Computed values

Q: What does r²SCAN give for Ag at the (11-24)[1-100] symmetric tilt grain boundary in hcp Ru (most stable site, one solute atom per 0.65 nm²)?
A: The shortest Ag-Ru distance from the solute is 2.78 angstrom, the Bader charge of the silver solute is -0.10 e and the Voronoi polyhedral volume of the Ag solute atom is 16.3 Å^3.